When YTe2S [Cmcm] is calculated with r²SCAN+rVV10, the N(E_F) is 0.151 per eV per atom.